HfNbS6Zr, isolated sheet
functional: SG4
density of states within about 0.4 eV of the Fermi energy: 0.457 states/eV per atom

AcZn2VN4 (I-42m)
functional: GGA-PBEsol
m_e*: 0.87 m₀

AsInS4 (I-4), cadmium-on-indium substitution (Cd_In), site fraction 1/5
functional: HSE
remark: doubtful: it includes the strain energy of another functional's geometry
ΔE_sub: 1.98 eV

dizirconium silicide (I4/mcm), sodium-on-silicon substitution (Na_Si), site fraction 1/8
functional: optB86b-vdW
remark: doubtful: it includes the strain energy of another functional's geometry
ΔE_sub: 5.05 eV

α-cobalt (P6$_{3}$/mmc, hexagonal), substitutional sodium, 1 of 36 replaced
functional: PBEsol+DMFT
maximum dynamically screened moment of a d shell in the paramagnetic state: 0.730 Bohr magnetons
largest instantaneous d-electron local moment: 1.601 Bohr magnetons

ordered Y3Sc0.5Ga0.5N4 (R-3m), neutral hydrogen at an interstitial site (H_i), 48-site supercell
functional: r²SCAN
greatest distance moved by any host atom: 0.174 Å

Cu3La2Sn4Zn (P-4m2)
functional: r²SCAN
density of states within about 0.4 eV of the Fermi energy: 0.280 states/eV per atom

LaMgPd4Sc2 (11-20) surface (R-3m), film thickness 9.1 Å
functional: GGA-PBEsol
specific surface energy: 1.25 J m-2